Computed values

Crystal & Theory & P-C distance to the leaving ligand in the reactant [Å] & Total Wiberg-Mayer bond order to the leaving ligand & Relaxed force constant of the bond that breaks [N/m] & Bader charge on the leaving ligand in the reactant [e] & Electronic dissociation energy to unrelaxed fragments [kJ/mol] \\
\hline
gas-phase reaction PMe2(tBu) → PMe2 + tBu & PBE0-D3(BJ) & 1.879 & 0.91 & 243 & -0.43 & 311 \\
gas-phase reaction P(iPr)3 → P(iPr)2 + iPr & PBE0-D3(BJ) & 1.876 & 0.94 & 245 & -0.45 & 319 \\